- Cu4AlGa2BS8 in C2: MACE-MPA-0 (machine-learned potential) volume 18 Å^3/atom